Computed values

Ti at the Σ13 (510)[001] symmetric tilt grain boundary in bcc Mo, substituting for Mo, 3.95 solute atoms per nm² | LAK + Landauer transport (remark: the same calculation in r2SCAN missed its lab check on pure metals' clean boundaries; may not be converged) | solute-induced increase in specific grain boundary resistance 0.111 fΩ m² | area-normalized resistance 0.736 fΩ m² | ⟨R⟩, average electron reflection probability 46.8 % | areal Landauer conductance 0.6357 ×10¹⁵ S/m²
interstitial oxygen at an asymmetric 77° grain boundary in hexagonal close-packed ruthenium, boundary planes (9 -5 -4 -3)/(-3 8 -5 -7), MLFF-screened site, rank 35 out of 116 counting from the most stable, areal solute concentration 1.09 atoms/nm² | PBEsol + Landauer transport (remark: the same calculation in r2SCAN missed its lab check on pure metals' clean boundaries; the solute changed the boundary's structure; it moved off that site as it relaxed) | solute-induced increase in specific grain boundary resistance 0.078 fΩ m² | area-normalized resistance 0.784 fΩ m² | mean electron reflection probability for incidence from the (9 -5 -4 -3) grain 53.7 % | mean electron reflection probability for incidence from the (-3 8 -5 -7) grain 57.1 % | areal Landauer conductance 0.7066 ×10¹⁵ S/m²